Compound, Functional, Remark, Activation energy (E_a) relative to the adsorbed reactant state [eV], E_TS relative to the gas-phase reactant [eV]
reaction RuCp2* → Ru(cyclo[CCHCHCHCH])(Cp)* + H* on Ru(10-11), r2SCAN+rVV10//rev-vdW-DF2, the same calculation in rev-vdW-DF2 missed its lab check, 0.38, -1.28